DFT results

bare α-MoO3(010), ligand transfer O* + Hhfac → O-H* + hfac*, which hands hfac to a top Mo atom (originally bonded to 6 O), 1.29 nm² cell / rev-vdW-DF2//r²SCAN+rVV10 (remark: not checked against measurements; a surface atom is also pulled from its site; the slab may be too thin) / energy of the product relative to the separated reactants: 0.55 eV
the reaction PH3* → PH2* + H* on Ni/Si-terminated NiSi(111) / optB88-vdW//rev-vdW-DF2 (remark: not checked against measurements) / reaction energy with each species adsorbed separately: -0.85 eV
Al(CH2CHCH2)Cl* dissociation into AlCl* and CH2CHCH2* on the Al/Rh-terminated RhAl(110) surface / RPBE//rev-vdW-DF2 (remark: this method puts whole depositions too far uphill) / reaction energy with each species adsorbed separately: -0.32 eV
amorphous SiO2 surface bearing 4.1 OH groups per nm², reaction O-[C5H13O2Si]* + MoOCl4 → O-MoCl4(O[C5H13O2Si])* at a full inhibitor layer of trimethoxy(propyl)silane (bound by Si(nPr)(OMe)3 + H* → SiC5H13O2* + CH4O; 2.8 per nm²), less one molecule per cell,, supercell area of 1.45 nm² / rev-vdW-DF2//r²SCAN+rVV10 (remark: not checked against measurements; one patch of a glass that a learned potential made; the slab has a lower form) / ΔE, separated reactants → adsorbed products: 0.07 eV
mono-Cl-terminated Si(100)-(2×1) (one Cl bonded to each dimer atom), etch step (*Ge)2(*SiCl)SiCl → the surface without it + SiCl2(g) (SiCl2 leaving, with its neighbour's Cl; Ge in place of two of the site's Si neighbours), cell area 1.18 nm² / r²SCAN+rVV10 (remark: not checked against measurements; for the first to leave a perfect terrace) / reaction energy excluding product desorption: 4.65 eV
amorphous hydrogenated silicon nitride (SiN:H) with 20 atomic percent hydrogen (simulation cell Si44N62H26), reaction Si-H + NH3 → Si-NH2 + H2 of one molecule with one Si-H bond, cleavage of one 1.48 Å bond chosen for a low-lying transition state, the Si under attack having one H neighbor at 1.48 Å and three N at 1.78, 1.81 and 1.82 Å, the leaving H bonded to 1 Si / PBE0-D3(BJ) on r²SCAN+rVV10 geometries (remark: the same calculation in r2SCAN+rVV10 missed its lab check on reaction energies; the glass is a bond-switching model) / E_products − E_reactants (free molecule and empty glass as reactants, byproduct removed to the gas phase): -0.82 eV
pristine Ru(0001) surface, reaction GeH4 → GeH3* + H* (dissociative adsorption), surface supercell of 1.01 nm² / r²SCAN+rVV10 (remark: not checked against measurements; other bonds change too) / E(product) − E(separated reactants): -4.09 eV
bond scission of adsorbed AlH2F that gives AlH2* and F* on molybdenum (110) / optB88-vdW//rev-vdW-DF2 (remark: this method puts whole depositions too far uphill) / reaction energy with each species adsorbed separately: 0.78 eV
reaction Ir(C2H4)2(Cp)* → Ir(cyclo[CCHCHCHCH])(C2H4)2* + H* on Al/Ir-terminated IrAl(110) / RPBE//rev-vdW-DF2 (remark: this method puts whole depositions too far uphill) / reaction energy with each species adsorbed separately: -0.82 eV
amorphous HfO2 surface bearing 6.7 OH groups per nm², reaction O-H* + Ru(EtCp)2 → O-Ru(EtCp)* + EtCpH (Ru(EtCp)2 = bis(ethylcyclopentadienyl)ruthenium) at a full inhibitor layer of (dimethylamino)trimethylsilane (bound by SiMe3(NMe2) + H* → SiC3H9* + C2H7N; 2.5 per nm²), less one molecule per cell,, supercell area of 1.19 nm² / r²SCAN+rVV10 (remark: not checked against measurements; one patch of a glass that a learned potential made) / ΔE, separated reactants → adsorbed products: 0.80 eV / overall energy change of reaction from isolated reactants to isolated products: 1.40 eV
a-Si3N4 surface bearing 4.3 NH2 groups and 4.3 NH groups per nm², reaction NH2* + BuCCH → C6H9* + NH3 (BuCCH = 1-hexyne), supercell area of 1.16 nm² / optB88-vdW//r²SCAN+rVV10 (remark: not checked against measurements; its edge-sharing tetrahedra may be unusually reactive; one patch of a glass that a learned potential made; the slab has a lower form) / ΔE, separated reactants → adsorbed products: -0.46 eV / overall energy change of reaction from isolated reactants to isolated products: -0.08 eV / by-product desorption energy: 0.38 eV
clean TiN(100) surface, reaction MoCl5 → MoCl4* + Cl* at a full inhibitor layer of pivalic acid (bound by tBuCOOH → C5H9O2* + ½ H2; 3.9 per nm²), less one molecule per cell,, supercell area of 1.78 nm² / rev-vdW-DF2//r²SCAN+rVV10 (remark: not checked against measurements; a product has no bond to the surface, and might desorb) / ΔE, separated reactants → adsorbed products: -1.63 eV
H loss from adsorbed cyclo[CH(SiH3)CHCHCHCH] to give adsorbed cyclo[CH(SiH2)CHCHCHCH] and adsorbed H on Sc/Si-terminated ScSi(010) (axes ordered c < a < b) / optB88-vdW//rev-vdW-DF2 (remark: not checked against measurements; the program warned about an electronic state) / reaction energy with each species adsorbed separately: -0.18 eV
H-terminated 4H-SiC(0001) with bilayer steps, reaction H* + H* → H2(g) (recombinative desorption) at two neighbouring atoms of a step's edge (C-H and C-H), surface supercell of 2.62 nm² / r²SCAN+rVV10 (remark: not checked against measurements; its electronic state is in doubt) / surface reaction energy excluding product desorption: 4.11 eV / product desorption energy: 0.05 eV
vitreous SrTiO3, reaction Sr-O + H2O → Sr-OH + H-O of one molecule with one Sr-O bond, at one 2.41 Å bond picked for a low product, with the attacked Sr bonded to 7 O, and the leaving O to 1 Ti and 3 Sr at angles of 98°, 112° and 116° to the bond / r²SCAN on r²SCAN+rVV10 geometries (remark: the same calculation in r2SCAN+rVV10 missed its lab check on reaction energies; a learned potential made the glass; other bonds change too; the search is unsure in glasses with a metal; the attacked bond doesn't fully break) / ΔE_rxn (vs. free molecule + empty glass, negative = favourable): -0.95 eV
SiH3Cl(ads) → SiH3(ads) + Cl(ads) on Si-terminated CoSi2(111) / rev-vdW-DF2 (remark: not checked against measurements) / reaction energy with each species adsorbed separately: -0.78 eV
step AlF(ad) + H(ad) → HF(ad) + Al(ad) on the Rh (111) facet / optB88-vdW//rev-vdW-DF2 (remark: this method puts whole depositions too far uphill) / reaction energy with each species adsorbed separately: 2.35 eV
amorphous Al2O3 surface bearing 7.2 OH groups per nm², reaction Mo(MeCp)(CO)2(NO) → Mo(MeCp)(CO)(NO)* + CO (Mo(MeCp)(CO)2(NO) = dicarbonyl(methylcyclopentadienyl)(nitrosyl)molybdenum) at a full inhibitor layer of (dimethylamino)trimethylsilane (bound by SiMe3(NMe2) + H* → SiC3H9* + C2H7N; 2.7 per nm²), less one molecule per cell,, supercell area of 1.11 nm² / rev-vdW-DF2//r²SCAN+rVV10 (remark: not checked against measurements; one patch of a glass that a learned potential made; the slab has a lower form) / ΔE, separated reactants → adsorbed products: -0.30 eV / overall energy change of reaction from isolated reactants to isolated products: 0.04 eV
reaction SiCl* + H* → HCl* + Si* on Si-terminated tetragonal MoSi2(112) precovered with 14.5 O per nm², A = 1.24 nm² / RPBE//rev-vdW-DF2 (remark: not checked against measurements; the surface itself rearranges; the layer rearranges into a higher form than its reference, and a lower one may exist; the layer has a lower arrangement that the search missed; may include a further rebuilding of the surface) / reaction energy with each species adsorbed separately: 2.35 eV
COOH(a) → CO(a) + OH(a) at the Al-terminated Al3Ti(110) surface / optB88-vdW//rev-vdW-DF2 (remark: not checked against measurements) / reaction energy with each species adsorbed separately: -1.24 eV
SiIOH(ads) → SiOH(ads) + I(ads) on Si-terminated Mo3Si(110) / rev-vdW-DF2 (remark: not checked against measurements) / reaction energy with each species adsorbed separately: -0.10 eV
CH2N* ⟶ HCN* + H* dissociation on the mixed Ru/Si-terminated (110) facet of RuSi (CsCl type) / RPBE//rev-vdW-DF2 (remark: not checked against measurements) / reaction energy with each species adsorbed separately: 0.80 eV
CH3N(CH2)CCH2(ads) → CH2CN(CH2)CH2(ads) + H(ads) on Si-terminated NiSi2(111) / RPBE//rev-vdW-DF2 (remark: not checked against measurements) / reaction energy with each species adsorbed separately: 0.08 eV
bond scission of adsorbed CH3C(CH2)OH that gives CH3C(CH)OH* and H* on iridium (111) / rev-vdW-DF2 (remark: not checked against measurements) / reaction energy with each species adsorbed separately: -0.05 eV
a-Si:H supercell of composition H12Si108 (hydrogen atomic fraction 10%), reaction Si-Si + HF → Si-F + H-Si of one molecule with one Si-Si bond, at one 2.43 Å bond picked for a low product, with the attacked Si bonded to 4 Si, and the leaving Si to 4 Si at angles of 62°, 91° and 119° to the bond / rev-vdW-DF2 on r²SCAN+rVV10 geometries (remark: the same calculation in r2SCAN+rVV10 missed its lab check on reaction energies; a learned potential made the glass; some cells of the glass have a lower form) / ΔE_rxn (vs. free molecule + empty glass, negative = favourable): -2.05 eV
Ta(110) with a terrace Cl coverage of 3.3 nm⁻², etch step *TaCl3 + *Cl → TaCl4(g) (the Ta is an adatom, and takes Cl from the terrace), cell area 1.23 nm² / RPBE//r²SCAN+rVV10 (remark: not checked against measurements; the open-shell product is less sure) / net reaction energy after product desorption: 2.68 eV / negative of the adsorption energy of the gaseous product in its most stable adsorbed form found: 2.49 eV
amorphous TiO2 surface bearing 4.1 OH groups per nm², reaction [C4H9O3P]H* + MoO2Cl2 → [C4H9O3P]MoO2Cl* + HCl at a full inhibitor layer of butylphosphonic acid (bound by BuPO3H2 + OH* → PC4H10O3* + H2O; 3.4 per nm²), supercell area of 1.46 nm² / HSE06-D3(BJ)//r²SCAN+rVV10 (remark: not checked against measurements; a chelated product may be lower; one patch of a glass that a learned potential made; the separated products may be too high) / overall energy change of reaction from isolated reactants to isolated products: 0.24 eV
pristine Cu(111), reaction Hf(NMe2)4 → Hf(NMe2)3* + NMe2* (Hf(NMe2)4 = tetrakis(dimethylamido)hafnium) at a full inhibitor layer of 2,2,6,6-tetramethyl-3,5-heptanedione (enol) (bound by Hthd → C11H19O2* + ½ H2; 1.3 per nm²), supercell area of 1.48 nm² / rev-vdW-DF2//r²SCAN+rVV10 (remark: not checked against measurements; the inhibitors move aside, over an unknown barrier) / ΔE, separated reactants → adsorbed products: 0.89 eV
pristine W(110), reaction Hf(NO3)4 → HfN4O12* (with its ring open) at a full inhibitor layer of aniline (bound by aniline → C6H6N* + ½ H2; 2.0 per nm²), supercell area of 1.48 nm² / r²SCAN+rVV10 (remark: not checked against measurements; other bonds change too) / ΔE, separated reactants → adsorbed products: -10.34 eV
reaction chain-C6* → CCCCC* + C* on Al/Co-terminated CoAl(110), chain-C6: a chain of bare carbon atoms / r²SCAN+rVV10//rev-vdW-DF2 (remark: not checked against measurements; the slab's lower magnetic state isn't used) / reaction energy with each species adsorbed separately: -0.12 eV
p-OSG (SiCOH) with 2 CH3 per 3 Si (cell composition Si27C18O45H54), reaction Si-O + HCl → Si-Cl + H-O of one molecule with one Si-O bond, site selected as typical, Si–O distance 1.61 Å, first shell of 4 O for the attacked Si and 2 Si for the leaving O, Si–O–Si = 149° / rev-vdW-DF2 on r²SCAN+rVV10 geometries (remark: the same calculation in r2SCAN+rVV10 missed its lab check on reaction energies; the glass is a bond-switching model) / ΔE_rxn (vs. free molecule + empty glass, negative = favourable): 0.62 eV
TiSi2(131) surface step CH3NCH2(ad) → CH3NCH(ad) + H(ad) (Strukturbericht C54, Si/Ti-terminated, cell edges a < b < c) / RPBE//rev-vdW-DF2 (remark: not checked against measurements) / reaction energy with each species adsorbed separately: 0.22 eV